Formula, Symmetry, System, Method, Mean atomic volume [Å³/atom]
CoGe₂IrTa₂, Pmc2₁, +1.2% biaxial strain parallel to (100), MACE-MPA-0 (machine-learned potential), 15
Al₂MgO₆Si, R-3, -, r²SCAN+rVV10, 9
AgAsCu₂Se₄, I-42m, -, SG4, 22
Br₄CrLi₂, C2/m, -0.8% biaxial strain parallel to (010), r2SCAN, 23